Task: estimate the HSE06 on r2SCAN geometries result for an O atom (bonded to 3 Ga; 3.38 Å from the defect) at interstitial H (charge +1; as a hydroxyl; nearest metals In at 2.5 Å, Ga at 2.5 Å, In at 2.6 Å, Ga at 3.0 Å and Ga at 3.0 Å) in amorphous In-Ga-Zn oxide (In:Ga:Zn = 1:2:1) (remark: such values missed their lab check; a learned potential made the glass; includes a lasting rearrangement of the glass).
Answer: electric quadrupole coupling constant C_Q of the O-17 nucleus 5.41 MHz

Task: estimate the DFT-r2SCAN result for the (1 0 0) ruthenium monosilicide surface (Pm-3m) (Si atom 2.40 Å beneath the outermost atom of a slab with a stepped cut, thickness 17.5 Å, in-plane cell 4.12 Å × 4.12 Å) (remark: r2SCAN probably overstates the clean faces' magnetism).
Answer: QTAIM atomic charge 1.00 e and minimum Si-Ru distance 2.394 Å

Task: estimate the RPBE ΔSCF on r2SCAN+rVV10 geometries result for a Si atom (bonded to 3 Ru of the surface) of reacted SiH2I2 (split into Si (on Ru), 2 × H (on Ru) and 2 × I (on Ru)) on bare Ru(0001) (coverage 0.99 per nm²) (remark: not checked against measurements; other products may be lower).
Answer: Si 2p3/2 core-level shift relative to Si bonded to 2 H and 2 I in gas-phase SiH2I2 after adding the work function of the adsorbate-free surface -4.44 eV

Q: What does r2SCAN+rVV10 give for the band of the C-H stretch of CH3 bonded to C (the highest in wavenumber of 3 such; one mode per cell) at the reacting site after the step Hf(NEtMe)4 → Hf(NEtMe)3* + NEtMe* on pristine β-Si3N4(0001) (in-plane cell area of 1.5 nm²) (remark: not checked against measurements; the product may have lower forms)?
A: The IR intensity per cell from the dynamic dipole normal to the surface is 0.0 km/mol.

Q: What does ωB97M-V/SMD//B3LYP-D4 give for the aqueous cleavage of the Si-Si bond of Si(SiH3)3-SiH3 (a cluster model of silicon) by water (3 further explicit waters, in pure water, direct path with no adduct) (remark: this method missed its lab check)?
A: The Gibbs free energy of the reactant complex relative to the separated reactants at 25 °C is 21.3 kJ/mol, the G_rel of TS1 (Si-O formation, Si-Si scission, H transfer, T = 25 °C, isolated reactants as zero) is 155.4 kJ/mol, the Gibbs free energy change from the separated reactants to the bond-cleaved intermediate bearing a new group on the central atom at 25 °C is 141.0 kJ/mol and the Gibbs free energy of the product complex relative to the separated reactants at 25 °C is -18.6 kJ/mol.

Task: estimate the transition-state theory on rev-vdW-DF2//r2SCAN+rVV10 result for the reaction O-H* + Ru(tmm)(CO)3 → O-Ru(CO)3(tmm·H)* (Ru(tmm)(CO)3 = tricarbonyl(trimethylenemethane)ruthenium) at a full inhibitor layer of butyltrihydroxysilane (bound by Si(nBu)(OH)3 + H* → SiC4H11O2* + H2O; 2.8 per nm²) on amorphous SiO2 with 4.1 OH/nm² (1.45 nm² supercell, gas pressure 10 Pa) (remark: not checked against measurements; from a constrained structure, not a true saddle; one patch of a glass that a learned potential made; the product can fall back, so it assumes a further step that takes 1 s; the slab has a lower form; the true top may be higher; with estimated vibrations).
Answer: log10(r_net / s⁻¹) per site at 150 °C, competing reactions neglected -15.6, log10(r_net / s⁻¹) per site at 250 °C, competing reactions neglected -15.4 and log10(r_net / s⁻¹) per site at 350 °C, competing reactions neglected -15.2

Task: estimate the DFT (LDA) result for vacancy-compensated Sr-doped Pca2₁ Hf0.5Zr0.5O2, Sr on 6.25% of cation sites and vacancies on 3.12% of O sites (ε_biax = -2%, (001) film, one Hf15Zr15Sr2O62 SQS, monodomain, axes: 1 long, 3 along P (P = 0 in fluorite)) (remark: not checked against measurements).
Answer: elastic constant C44 88 GPa, elastic constant C55 87 GPa and elastic constant C66 118 GPa

Q: What does scalar-relativistic Hartree-Fock give for a two-atom system of uncharged Rb and Xe in free space (state: lowest found, energy reference: free atoms) (remark: not checked against measurements)?
A: The interaction energy at a separation of 0.3 Å is 11579.1 eV, the interaction energy at a separation of 0.35 Å is 7928.6 eV, the interaction energy at a separation of 0.4 Å is 5456.0 eV, the interaction energy at a separation of 0.45 Å is 3890.0 eV, the interaction energy at a separation of 0.5 Å is 2878.6 eV and the interaction energy at a separation of 0.6 Å is 1688.4 eV.

Q: What does PBEsol (partly with r2SCAN force constants) + T-matrix and Boltzmann transport give for La replacing Zn (La_Zn) in indium gallium zinc oxide (R3m) (modeled as ordered, q = +1 defects at 1E20/cm³, no phonon scattering by electrons or holes) (remark: the same calculation in r2SCAN missed its lab check on dopants that give free carriers; the real, disordered material conducts heat much less well)?
A: The avg. phonon-defect scattering rate (ΔM only, f = 0.5 THz) is 0.0074 ns⁻¹, the avg. phonon-defect scattering rate (ΔM only, f = 1 THz) is 0.15 ns⁻¹, the avg. phonon-defect scattering rate (ΔM only, f = 1.5 THz) is 1.1 ns⁻¹, the avg. phonon-defect scattering rate (ΔM only, f = 2 THz) is 9.8 ns⁻¹, the avg. phonon-defect scattering rate (ΔM only, f = 3 THz) is 48 ns⁻¹ and the avg. phonon-defect scattering rate (ΔM only, f = 4 THz) is 32 ns⁻¹.

Task: estimate the B2GP-PLYP-D3(BJ)//ωB97X-D3(BJ) result for the gas-phase dissociation MoEt → Mo + C2H5 (remark: not checked against measurements).
Answer: dissociation energy at 0 K 1.92 eV

Task: estimate the r2SCAN+rVV10 result for ZrO2 in the tetragonal P42/nmc structure with Al replacing 3.12% of the cations and F replacing 1.56% of the anions (σ = 0, single SQS configuration, Zr31AlO63F) (remark: this method missed its lab check).
Answer: energy above the polar orthorhombic phase (Pca2_1) 16.1 meV per formula unit

Task: estimate the r2SCAN on r2SCAN+rVV10 geometries result for a Zr atom (in Cl3Zr; bonded to 3 Cl, and to 3 O of the surface) of the adsorbed product of the step O-H* + ZrCl4 → O-ZrCl3* + HCl on hydroxyl-terminated α-Al2O3(0001) at a bridging OH coverage of 15.3 nm⁻² (areal coverage of 0.73 per square nanometer) (remark: the product may have lower forms).
Answer: ground-state q_Bader(Zr) 2.53 e, Bader charge on Zr in the core-hole state, including the charge of the hole 2.51 e and increase in the adsorbate's Bader electron population with the core hole (an overestimate of the charge transfer) 0.43

Task: estimate the ωB97M-V//ωB97X-D3(BJ) result for the gas-phase dissociation PH(iPr)⁻ → PH + iPr⁻ (remark: not checked against measurements).
Answer: dissociation energy at 0 K 4.03 eV

Q: What does LAK on r2SCAN geometries give for an O atom (bonded to 4 In at 2.06 to 2.45 Å) (the lower in coupling of 2 such) in In2O3 in the amorphous phase (no defects, quench #2) (remark: such values missed their lab check; a learned potential made the glass)?
A: The electric quadrupole coupling constant C_Q of the O-17 nucleus is 1.25 MHz.

Task: estimate the PBE0-D3(BJ)//ωB97X-D3(BJ) result for the gas-phase dissociative ionization e⁻ + MoO2Cl(NEt2) → MoO2Cl + NEt2⁺ (rearranged) + 2 e⁻ (remark: not checked against measurements).
Answer: 0 K thermochemical limit for the reaction 8.79 eV

Q: What does r2SCAN+rVV10 give for the polar orthorhombic ZrO2 (Pca2_1) (010) surface (polar axis c, with water at a chemical potential of -1.5 eV from a free molecule's energy at 0 K, lowest termination found) (remark: this method missed its lab check)?
A: The surface energy is 1.67 J/m².

Task: estimate the PBEsol (partly with r2SCAN force constants) + T-matrix and Boltzmann transport result for substitutional K (K_C) in diamond (carbon) (q = +1, S = 2/2, without phonon–carrier scattering, n_def = 1×10²⁰ cm⁻³) (remark: the same calculation in r2SCAN missed its lab check on dopants that give free carriers; leaves out scattering by the defect's spin or reorientation; from a small supercell, whose images affect the defect strongly; rough, as it relaxed to another structure than r2SCAN's; that move may be an artifact of one k-point; rough, as its distortion may be an artifact of one k-point).
Answer: κL (300 K, boundary MFP 20 nm) 60.6 W/m·K, κL (300 K, boundary MFP 100 nm) 151 W/m·K and κL (300 K, boundary MFP 1000 nm) 266 W/m·K

Q: What does ωB97X-D3(BJ) give for the reactant complex of the gas-phase reaction Si(CH3)3(N(CH3)2) + Si(NH2)(OSiH3)3 → Si(CH3)3(NHSi(OSiH3)3) + HN(CH3)2 (singlet; second reactant: a molecular model of an amino group on oxide; surface modeled: silicon oxynitride)?
A: The d(H–N) for the bond formed by the reaction is 2.07 Å and the Mayer bond order for the hydrogen–nitrogen bond established in the course of the reaction is 0.04.

Q: What does r2SCAN + SOC + Boltzmann transport with a constant mean free path give for molybdenum borosilicide (I4/mcm) (crystal structure from r2SCAN) (remark: not checked against measurements)?
A: The transverse orbital magnetoresistance Δρ/ρ at Bλ = 100 T nm (averaged over three axes) is 3.9 %, the transverse orbital magnetoresistance Δρ/ρ at Bλ = 1000 T nm (averaged over three axes) is 58 %, the longitudinal orbital MR (three-axis average, field × mean free path = 100 T nm) is 2.0 % and the longitudinal orbital MR (three-axis average, field × mean free path = 1000 T nm) is 23 %.

Task: estimate the ωB97M(2)//PBE0-D3(BJ) result for the gas-phase reaction ScCl3 + NH3 → ScCl2(NH2) + HCl (remark: not checked against measurements).
Answer: reaction enthalpy change, ΔH_rxn (298 K) 89.6 kJ/mol

Task: estimate the r2SCAN+rVV10 result for the ligand transfer F* + TiCl4 → Cl* + TiFCl3, which hands Cl to the added Hf atom (originally bonded to 6 F) on HfF4(100) carrying one additional HfF4 formula unit (surface area of 1.52 nm² per cell) (remark: this method missed its lab check on barriers; a higher saddle may lie on the way).
Answer: Ea from the adsorbed state 0.17 eV, saddle-point energy relative to the separated reactants -0.98 eV, reverse reaction barrier with the products still adsorbed 0.06 eV and maximum energy climb along the path through desorption, from any state to a later one 1.20 eV

Task: estimate the ωB97M-V//ωB97X-D3(BJ) result for gaseous Ru(dmpd)⁺ (cation of: (2,4-dimethylpentadienyl)ruthenium).
Answer: spin multiplicity of the lowest electronic state 1

Task: estimate the r2SCAN+rVV10//rev-vdW-DF2 result for CH3N(CH2)CH3(ads) → CH3N(CH)CH3(ads) + H(ads) on RhAl(110) with mixed Al/Rh termination (remark: not checked against measurements).
Answer: energy of reaction with all species adsorbed separately 0.10 eV

Q: What does PBEsol + Boltzmann transport with a constant relaxation time give for La2B3Cl (P-6m2) (crystal structure from r2SCAN) (remark: the same calculation in r2SCAN missed its lab check on Hall coefficients for a constant mean free path; the mean Hall coefficient's sign depends on the scattering that is assumed)?
A: The ordinary Hall effect (OHE) coefficient in a weak a-axis magnetic field at 295 K (negative for electrons) is 4.03 ×10⁻¹⁰ m³/C, the low-field ordinary RH (295 K, H ∥ c) is 30.5 ×10⁻¹⁰ m³/C and the direction-averaged initial slope dρ_H/dB of the ordinary Hall resistivity at 295 K (negative if electron-like) is 12.8 ×10⁻¹⁰ m³/C.

Q: What does HSE06 on r2SCAN geometries give for a Zn atom (neighbours O at 1.90, 1.97, 2.03 and 2.27 Å; H at 1.85 Å; nearest metal Zn at 2.91 Å; 1.85 Å from the defect) at interstitial H (charge 0; as H on metal; nearest metals Zn at 1.7 Å, Zn at 1.9 Å, Ga at 2.9 Å, Zn at 3.6 Å and Ga at 3.7 Å) in amorphous Ga-Zn oxide (Ga:Zn = 1:2) (remark: a learned potential made the glass; the structure isn't a minimum in HSE06; this form is never the stable one in HSE06)?
A: The s-projected atomic spin population (PAW sphere) is -0.010 electrons, the on-site p spin magnetisation within the PAW radius is -0.003 electrons and the d-orbital spin population in the atom's PAW sphere is 0.050 electrons.

Task: estimate the ωB97M-V//ωB97X-D3(BJ) result for the gas-phase dissociative electron attachment e⁻ + CNMe → CN + CH3⁻ (parent molecule: methyl isocyanide) (remark: not checked against measurements; unsure, as CCSD(T) disagrees).
Answer: 0 K thermochemical limit for the reaction 4.51 eV

Task: estimate the HSE06 on r2SCAN geometries result for an In atom (bonded to 5 O and 1 H; to 6 O without the defect; 2.08 Å from the defect) at an O vacancy holding one H (charge +1; as H on metal; the missing O was bonded to 3 In and 1 Zn; nearest metals Zn at 1.9 Å, In at 2.2 Å, In at 2.4 Å, In at 2.6 Å and In at 3.5 Å) in amorphous phase of In-Ga-Zn-O with 2:1:1 cation stoichiometry (remark: such values missed their lab check, which had only other elements; a learned potential made the glass).
Answer: ¹¹⁵In C_Q -245 MHz

Task: estimate the LAK on r2SCAN geometries result for an O atom (neighbours Ga at 1.91 Å (which has 3 O), In at 2.20 Å (6 O), In at 2.22 Å (5 O), In at 2.31 Å (6 O); 2.61 Å from the defect) at an O vacancy holding one H (charge -1; as H on metal; the missing O was bonded to 2 In and 1 Ga; nearest metals In at 1.7 Å, In at 1.8 Å, In at 2.1 Å, In at 3.0 Å and In at 3.6 Å) in amorphous phase of In-Ga-Zn-O with 4:1:1 cation stoichiometry (remark: such values missed their lab check; a learned potential made the glass; it may ionize in a larger cell; metals trap two of the electrons, and in HSE06 such forms are almost never as stable as charge +1).
Answer: electric quadrupole coupling constant C_Q of the O-17 nucleus -0.90 MHz and η (EFG) 0.63

Task: estimate the DFT-r2SCAN result for an O atom (bonded to 2 In, 1 Ga and 1 Zn; 3.52 Å from the defect) at an O vacancy holding one H (charge -1; as H on metal; the missing O was bonded to 2 In and 2 Zn; nearest metals Zn at 1.6 Å, In at 1.9 Å, Zn at 2.3 Å, In at 2.8 Å and Zn at 3.5 Å) in amorphous In-Ga-Zn oxide (In:Ga:Zn = 1:1:2) (remark: not checked against measurements; a learned potential made the glass; metals trap two of the electrons, and in HSE06 such forms are almost never as stable as charge +1; without the cell's charged background, about 0.2 eV higher per unit of positive charge; with the core hole its sign may differ).
Answer: O 1s binding energy shift in the initial-state approximation, relative to the O mean in the pristine film 0.23 eV and defect-induced initial-state shift in the O 1s binding energy of the same atom 0.04 eV

Task: estimate the DFT-r2SCAN result for Cl replacing Cu at the metastable configuration of the θ-CuAl2 Σ5 (310)[001] symmetric tilt GB (preferred segregation site, areal solute density 1/0.91 nm⁻²) (remark: a lower structure may exist).
Answer: nearest Al neighbor distance of the Cl solute 2.23 Å and volume of the Voronoi polyhedron around the Cl solute 22.4 Å3

Q: What does DFT-PBEsol give for cubic rocksalt (B1) ZnO with 50% magnesium substitution on the cation sublattice (σ = 0, single SQS configuration, Zn24Mg24O48) (remark: the same calculation in r2SCAN+rVV10 missed its lab check)?
A: The energy difference from the wurtzite phase, E − E_wurtzite is -3.1 meV per formula unit.

Q: What does DFT-r2SCAN give for substitutional C complexed with interstitial H (C_Si–H_i) in silicon-I (charge -1, C3v symmetry, atom: the defect's H, with 1 C as neighbours)?
A: The Einstein wavenumber ν̃_E in the stiffest direction with the remaining atoms held fixed is 2160 cm⁻¹, the single-atom vibrational frequency along the axis of intermediate stiffness with all other atoms frozen is 971 cm⁻¹ and the Einstein-oscillator wavenumber ν̃_E for one atom vibrating along its axis of smallest force constant in an otherwise rigid lattice is 967 cm⁻¹.